Calculated properties

- IrGaSn in R-3m: r²SCAN magnetization M 0.00 μB per atom
- CsLaO2 in P63/mmc: r2SCAN+rVV10 magnetization M 0.00 μB per atom
- BeGa2O4 in I-42d: r²SCAN magnetization M 0.00 μB per atom
- Th2ZrRh3Sn3 in Amm2: GGA-PBEsol magnetization M 0.00 μB per atom
- BaInSiH in R3m: r2SCAN+rVV10 magnetization M 0.00 μB per atom
- Ba3SiO in Pnma: r2SCAN+rVV10 magnetization M 0.00 μB per atom
- Pb2Sb2O7 in Fd-3m: r²SCAN magnetization M 0.02 μB per atom
- BaAg2S2 in I41/amd: r²SCAN magnetization M 0.00 μB per atom
- TiMo2B4 in Immm: r²SCAN magnetization M 0.00 μB per atom
- CsRbPtGe in P3m1: r2SCAN+rVV10 magnetization M 0.00 μB per atom
- ScHfCN in P4/nmm: r²SCAN magnetization M 0.00 μB per atom
- LaTaN2 in P4/nmm: GGA-PBE magnetization M 0.00 μB per atom
- SiP2O7 in P63/m: r²SCAN magnetization M 0.00 μB per atom
- ZnBeS2 in I-42d: r²SCAN magnetization M 0.00 μB per atom
- RhPdAl2 in Fm-3m: r²SCAN magnetization M 0.00 μB per atom
- LiAl3Ti2O9 in C2/m: r²SCAN magnetization M 0.00 μB per atom
- tavorite-type LiTiO(PO4): r²SCAN magnetization M 0.00 μB per atom
- ThP2S6 in P42/m: r²SCAN magnetization M 0.00 μB per atom
- RbGeI3 in Pna21: r2SCAN+rVV10 magnetization M 0.00 μB per atom
- Ca18CrS19 in P-1: r²SCAN (remark: the magnetic order is undecided) magnetization M 0.11 μB per atom
- Na4Mg3Sb2O10 in C2: r²SCAN magnetization M 0.00 μB per atom
- RaSrNi2Si2 in C2221: r²SCAN magnetization M 0.00 μB per atom
- NaPt3O4 in Pm-3n: r2SCAN+rVV10 magnetization M 0.00 μB per atom
- BaTm2NiO5 in P4/mbm: r²SCAN (remark: 4f moments left out) magnetization M 0.00 μB per atom
- KCu4Sb2 in R-3m: r²SCAN magnetization M 0.00 μB per atom
- CeCo4In in R3m: r²SCAN (remark: the magnetic order is undecided) magnetization M 0.00 μB per atom
- LiGdO2 in R-3m: r²SCAN magnetization M 0.00 μB per atom
- LiBr·H2O in Amm2: r²SCAN magnetization M 0.00 μB per atom
- ScS in P63/mmc: r²SCAN magnetization M 0.00 μB per atom
- LaPtGeSi2 in Imm2: r²SCAN magnetization M 0.00 μB per atom
- LiTl2BO3 in R3: r2SCAN+rVV10 magnetization M 0.00 μB per atom
- Ba3NPo in Pm-3m: r2SCAN+rVV10 magnetization M 0.00 μB per atom